rev-vdW-DF2 gives the reaction Rh(CF3C(O)CC(CF3)O)* → Rh* + CF3C(O)CC(CF3)O* on Rh(100) a d(Rh–F) at the transition state for the bond being cleaved of 3.04 angstrom, a rigid-slab imaginary frequency at the first-order saddle point, given as a positive number of 74 cm^-1, a net Bader charge on the adsorbate in the activated complex of -1.15 e and a ZPE correction to the forward barrier of -0.01 eV.